| Crystal | Case | Method | Remark | Fermi-level-independent charge state in the band gap of amorphous InGaZn<sub>4</sub>O<sub>7</sub> [e] |
|---|---|---|---|---|
| In_i near the a-HfO<sub>2</sub>/a-InGaZn<sub>4</sub>O<sub>7</sub> interface | 6.8 Å into the amorphous InGaZn4O7 from interface 1, bonded to 5 O at charge +3 | TASK | one site in one model; shallow levels aren't counted; includes a wider rearrangement of the stack; the defect moves or rebonds away from this site | 3 |